DFT results

tetragonal AlInZnS4 (space group I-4), -3% (100) biaxial strain by r2SCAN+D3(BJ)-ATM -> calculated smallest direct gap 2.605 eV
orthorhombic InAgSr (space group Imm2), -2.25% biaxial (001) strain at constant perpendicular cell length by PET-OMAD-S (machine-learned potential) -> lowest optical phonon at the zone centre (negative if imaginary) 65.59 cm⁻¹